Computed values

an O vacancy in amorphous In-Ga-Zn oxide (In:Ga:Zn = 2:3:1), 174-atom sample no. 4 / HSE06 + transition-state theory with r²SCAN prefactors (remark: a learned potential made the glass; not checked against measurements; corrected for the glass's own relaxation) / log₁₀ Dq (cm² s⁻¹), q = +2, at 100 °C -17.4 / log₁₀ Dq (cm² s⁻¹), q = +2, at 200 °C -13.9 / log₁₀ Dq (cm² s⁻¹), q = +2, at 300 °C -11.7 / log₁₀ Dq (cm² s⁻¹), q = +2, at 400 °C -10.1